First-principles data

When triclinic RbH2I3 (P-1) is calculated with r²SCAN+rVV10, the calculated minimum direct energy gap is 4.27 eV and the bandgap calculated with spin–orbit coupling (SOC) is 3.94 eV.

We ran HSE06 on the (0001) face of rhombohedral PtCoF6 (R-3) (half a plane of Co termination above 3 F, from the bulk band edges) and found that its CBM depth below vacuum is 6.50 eV.

We ran r²SCAN with HSE06 band edges on V_H in B1 KH (μ_i fixed by the host's decomposition phases) and found that its E_f(q = +1, E_F = E_VBM) is -2.25 eV, its E_f(q = 0, E_F = E_VBM) is 0.54 eV and its E_f(q = -1, E_F = E_VBM) is 4.92 eV.

When the (0001) surface of CaRhF6 (R-3) (ending in Ca over 3 F, from the bulk band edges) is calculated with r2SCAN, the CBM depth below vacuum is 6.98 eV.

We ran r2SCAN on the (102) face of tetragonal MnSrAsF (P4/nmm) (MnF termination above As, from the bulk band edges) and found that its ionisation energy is 3.56 eV.

When P_Si in monoclinic MgCu2SiTeSe3 (Cm) is calculated with r²SCAN with HSE06 band edges, the trap level E_t − E_v (0/+) is 0.92 eV, the trap depth E_c − E_t (0/+) is 0.86 eV, the trap level E_t − E_v (-/0) is 1.27 eV and the trap depth E_c − E_t (-/0) is 0.51 eV.

When a neutral B vacancy in CaAl9ZrO15(BO3) (P63/m) (B-rich) is calculated with r2SCAN, the E_f (unrelaxed) is 11.41 eV and the ΔM_tot is 1 μB.

When Tm on Cu's site in CuAlBr4 (P-42c) is calculated with r²SCAN+rVV10 with HSE06 band edges, the zero-phonon line for electron capture in charge state +1 is 2.08 eV, the lattice relaxation energy for electron capture by the +1 charge state is 1.24 eV, the mean energy of the phonons coupled to electron capture by a center of charge +1 is 17 meV, the HR factor S, lower limit (e⁻ capture, charge state +1) is 71.8, the classical ΔE_b for nonradiative electron capture at charge +1 is 0.14 eV and the E_em (radiative e⁻ capture, initial charge +1) is 0.84 eV.

We ran r²SCAN with HSE06 band edges on H_i in tetragonal NbDyO4 (I41/a) (optimal growth conditions for forming the defect) and found that its E_f(q = +1, E_F = E_VBM) is -1.79 eV, its E_f(q = 0, E_F = E_VBM) is 2.52 eV and its E_f(q = -1, E_F = E_VBM) is 6.28 eV.

When Ti_Al in 4H-AlN (position 2a, x/a = 0, y/b = 0, z/c = 0) is calculated with r²SCAN with HSE06 band edges, the spectral width of the emission at T = 300 K (h⁺ capture, initial q = 0) is 0.64 eV.

We ran r²SCAN+rVV10 on triclinic Os2RaF12 (P-1) and found that its χ (monolayer) is 6.46 eV, its monolayer thickness between outermost atomic centers is 7.87 Å, its bulk layer spacing d is 8.65 Å and its min. interlayer contact length is 2.77 Å.

We ran r2SCAN on a chemically disordered alloy of Cu2Cd0.25Zn0.75GeSe4 (I-42m) and found that its cell volume per atom is 22.1 Å³/atom.